Computed values

formula; symmetry; system; method; vertical distance of chlorine above the slab's uppermost atom [Å]; shortest Cl–Ag adsorbate–substrate distance [Å]
Ag; Fm-3m; free-standing 0.71 nm thick (111) film, 3 atomic layers, with 6.9 Cl atoms/nm² adsorbed in an ordered layer on the top face; DFT-r2SCAN; 1.93; 2.51